{"formula": "Ru(0001) with a terrace O coverage of 8.9 nm⁻²", "case": "etch step *RuO2 + *O → RuO3(g) (the Ru is an adatom, and takes O from the terrace), simulation cell with a 1.01 nm² cross-section parallel to the surface", "xc": "rev-vdW-DF2//r2SCAN+rVV10", "remark": "not checked against measurements", "E_rxn to the isolated products [eV]": 3.70, "reaction energy with the products still adsorbed [eV]": 0.41, "desorption energy of the volatile product [eV]": 3.28, "ΔEr to the lowest-energy adsorbed product found [eV]": -0.07, "energy to desorb the gaseous product from its lowest-energy adsorbed form found [eV]": 3.77}
{"formula": "amorphous SiO2 with 4.1 OH per nm²", "case": "reaction O-H* + MoO2Cl2 → O-MoO2Cl* + HCl at a full inhibitor layer of butanoic acid (bound by nPrCOOH + OH* → C4H7O2* + H2O; 3.4 per nm²), 1.45 nm² cell", "xc": "ωB97M-V//r2SCAN+rVV10", "remark": "not checked against measurements; one patch of a glass that a learned potential made; the slab has a lower form", "energy of the adsorbed products relative to the separated reactants [eV]": 0.59}
{"formula": "the reaction Al(CH3)3Br* → Al(CH3)2Br* + CH3* on Mo(321)", "xc": "optB88-vdW//rev-vdW-DF2", "remark": "this method puts whole depositions too far uphill", "surface reaction energy ΔE, each adsorbate in its own cell [eV]": -1.38}
{"formula": "Al(CH3)I* dissociation into AlI* and CH3* on the Al/Sc-terminated Al3Sc(111) surface", "xc": "rev-vdW-DF2", "remark": "this method puts whole depositions too far uphill", "surface reaction energy ΔE, each adsorbate in its own cell [eV]": 0.40}
{"formula": "reaction SiCl2OCH(CH2N(CH3)2)(CH3)* → SiClOCH(CH2N(CH3)2)(CH3)* + Cl* on Ni/Si-terminated NiSi(010) (axes b < a < c)", "xc": "rev-vdW-DF2", "remark": "not checked against measurements; the surface itself rearranges", "surface reaction energy ΔE, each adsorbate in its own cell [eV]": -0.12}
{"formula": "BHOC(CF3)(CHC(CF3)(O))* → hfac* + BH* on Ir(211)", "case": "hfac: hexafluoroacetylacetonate", "xc": "r2SCAN+rVV10//rev-vdW-DF2", "remark": "not checked against measurements", "surface reaction energy ΔE, each adsorbate in its own cell [eV]": -0.39}
{"formula": "(0001)-oriented β-Si3N4 covered by NH2 and NH species at respective areal densities of 6.0 and 6.0 per nm²", "case": "etch step (*N)2(*NH)SiBr + HF(g) → (*N)2SiBrF···*NH2 (HF adding across the Si-N back bond (to *NH)), computational cell spanning 1.50 nm² in the surface plane", "xc": "r2SCAN+rVV10", "remark": "not checked against measurements; other bonds change too; the product isn't quite the equation's", "energy of reaction (infinitely separated reactants to product) [eV]": -0.95}
{"formula": "amorphous Al2O3 with 7.2 OH/nm²", "case": "reaction Si(nPr)Cl3 → SiC3H7Cl2* + Cl* (Si(nPr)Cl3 = trichloro(propyl)silane), cell footprint 1.11 nm²", "xc": "HSE06-D3(BJ)//r2SCAN+rVV10", "remark": "not checked against measurements; one patch of a glass that a learned potential made; other bonds change too; the slab has a lower form", "adsorbed-product state energy with respect to the isolated reactants (with annealing of the surface) [eV]": -1.67}
{"formula": "clean W(110)", "case": "reaction HfCp(NMe2)3 → C11H22HfN3* + H* (by C-H scission; HfCp(NMe2)3 = (cyclopentadienyl)tris(dimethylamido)hafnium) at a full inhibitor layer of butanoic acid (bound by nPrCOOH → C4H7O* + O* + ½ H2; 4.0 per nm²), cell footprint 1.48 nm²", "xc": "optB88-vdW//r2SCAN+rVV10", "remark": "not checked against measurements; a product has no bond to the surface, and might desorb", "energy of the adsorbed products relative to the separated reactants [eV]": -0.65}
{"formula": "CHC* → CH* + C* on Rh(211)", "xc": "r2SCAN+rVV10//rev-vdW-DF2", "remark": "not checked against measurements; the slab's lower magnetic state isn't used", "surface reaction energy ΔE, each adsorbate in its own cell [eV]": -0.16}
{"formula": "the reaction Al(CH3)2F* → Al(CH3)2* + F* on Al/Ni-terminated NiAl(110)", "xc": "RPBE//rev-vdW-DF2", "remark": "this method puts whole depositions too far uphill", "surface reaction energy ΔE, each adsorbate in its own cell [eV]": 0.50}
{"formula": "reaction AlH(Cp)* → AlH* + (Cp)* on Al/Ir-terminated IrAl(110)", "xc": "rev-vdW-DF2", "remark": "this method puts whole depositions too far uphill", "surface reaction energy ΔE, each adsorbate in its own cell [eV]": 0.19}
{"formula": "CH3C(CH)O* dissociation to CH3C(C)O* + H* at the (111) surface of copper", "xc": "r2SCAN+rVV10//rev-vdW-DF2", "remark": "not checked against measurements", "surface reaction energy ΔE, each adsorbate in its own cell [eV]": 0.80}
{"formula": "amorphous HfO2 with 6.7 OH/nm²", "case": "reaction O-H* + Hf(NMe2)4 → O-Hf(NMe2)3* + HNMe2 (Hf(NMe2)4 = tetrakis(dimethylamido)hafnium) at a full inhibitor layer of CF3COOH (bound by CF3COOH + OH* → C2O2F3* + H2O; 4.2 per nm²), less one molecule per cell,, cell footprint 1.19 nm²", "xc": "optB88-vdW//r2SCAN+rVV10", "remark": "not checked against measurements; one patch of a glass that a learned potential made", "energy of the adsorbed products relative to the separated reactants [eV]": -1.38, "reaction energy from the separated reactants to the separated products [eV]": -0.92}
{"formula": "clean GaAs(001)-β2(2×4), strained by −3.0% in its plane", "case": "reaction 2 As (top layer) → As2(g) + a dimer vacancy (desorption of a group V dimer) at the two atoms of one dimer (bare As and bare As), topmost dimer, cell area 2.40 nm²", "xc": "RPBE//r2SCAN+rVV10", "remark": "not checked against measurements; for the first to leave a perfect terrace", "reaction energy ΔEr to the isolated products [eV]": 2.38}
{"formula": "reaction Ti(N(CH3)2)2(NH2)Cl2* → Ti(N(CH3)2)2Cl2* + NH2* on N/Ti-terminated TiN(100)", "xc": "optB88-vdW//rev-vdW-DF2", "remark": "this method puts whole depositions too far uphill", "surface reaction energy ΔE, each adsorbate in its own cell [eV]": 0.34}
{"formula": "Ta(CH3)3Cl2* + H* -> Ta(CH3)2Cl2* + CH4* step on the Si-terminated TaSi2(10-12) slab", "xc": "rev-vdW-DF2", "remark": "this method puts whole depositions too far uphill; the surface itself rearranges", "surface reaction energy ΔE, each adsorbate in its own cell [eV]": -0.67}